Calculated properties

AlHf3C2 MAX phase [P63/mmc, hexagonal], neutral Al monovacancy (V(Al)), supercell size: 36 atoms | DFT-r2SCAN | density of electronic states g(E) within roughly 0.4 eV on either side of the Fermi level: 0.303 states/eV per atom
PdAl [P213], Na substituting for Pd, 1 in 16 | DFT-r2SCAN | density of electronic states g(E) within roughly 0.4 eV on either side of the Fermi level: 0.236 states/eV per atom
orthorhombic Al4FeLa [Pmma, orthorhombic] | DFT-HSE06 | density of electronic states g(E) within roughly 0.4 eV on either side of the Fermi level: 0.421 states/eV per atom
Mg2Nb16C9 [Cm], far pair | DFT-PBEsol | density of electronic states g(E) within roughly 0.4 eV on either side of the Fermi level: 0.544 states/eV per atom